First-principles data

At the vdW-DF-cx level, an Ag-on-Pd substitution (Ag<sub>Pd</sub>) in CaPd<sub>2</sub>Zn<sub>2</sub> in P4/mbm (substitution level 1/12) (remark: doubtful: it includes the strain energy of another functional's geometry) shows a substitution energy of 1.20 eV.